{"compound": "La2Nb2O5Se2", "space_group": "I4/mmm", "method": "r2SCAN", "relative change in magnetic moment per unit volumetric strain, (dM/M)/(dV/V)": 0.28, "bulk modulus B [GPa]": 103}
{"compound": "Y2RuGeSi", "space_group": "C2/m", "method": "r2SCAN", "relative change in magnetic moment per unit volumetric strain, (dM/M)/(dV/V)": -1.32, "bulk modulus B [GPa]": 104}
{"compound": "Sr2MnN3 (strontium manganese nitride)", "space_group": "P-1", "method": "r2SCAN", "relative change in magnetic moment per unit volumetric strain, (dM/M)/(dV/V)": 0.96, "bulk modulus B [GPa]": 92.4}
{"compound": "La3Fe2Al3", "space_group": "C2/m", "method": "r2SCAN", "relative change in magnetic moment per unit volumetric strain, (dM/M)/(dV/V)": 0.99, "bulk modulus B [GPa]": 52.1}
{"compound": "W3O7F", "space_group": "Cmmm", "method": "r2SCAN+U", "relative change in magnetic moment per unit volumetric strain, (dM/M)/(dV/V)": 1.20, "bulk modulus B [GPa]": 262}
{"compound": "CrMnAlC (chromium manganese aluminum carbide)", "space_group": "P-3m1", "method": "r2SCAN", "relative change in magnetic moment per unit volumetric strain, (dM/M)/(dV/V)": 3.01, "bulk modulus B [GPa]": 169}
{"compound": "Y3Fe2Co6Ni intermetallic", "space_group": "R-3m", "method": "r2SCAN", "relative change in magnetic moment per unit volumetric strain, (dM/M)/(dV/V)": 0.83, "bulk modulus B [GPa]": 121}
{"compound": "Y3FeAl3Si2 (yttrium iron aluminum silicide)", "space_group": "P-62m", "method": "r2SCAN", "relative change in magnetic moment per unit volumetric strain, (dM/M)/(dV/V)": 1.27, "bulk modulus B [GPa]": 92.9}
{"compound": "Ru2TaGe (ruthenium tantalum germanide)", "space_group": "I4/mmm", "method": "r2SCAN", "relative change in magnetic moment per unit volumetric strain, (dM/M)/(dV/V)": 1.08, "bulk modulus B [GPa]": 251}
{"compound": "ZrFe4Sn intermetallic", "space_group": "F-43m", "method": "r2SCAN", "relative change in magnetic moment per unit volumetric strain, (dM/M)/(dV/V)": 0.96, "bulk modulus B [GPa]": 112}
{"compound": "ZrMnCu4 intermetallic", "space_group": "F-43m", "method": "r2SCAN", "relative change in magnetic moment per unit volumetric strain, (dM/M)/(dV/V)": 0.41, "bulk modulus B [GPa]": 139}
{"compound": "Cr2MnB2 (chromium manganese boride)", "space_group": "P4/mbm", "method": "r2SCAN", "relative change in magnetic moment per unit volumetric strain, (dM/M)/(dV/V)": 3.74, "bulk modulus B [GPa]": 235}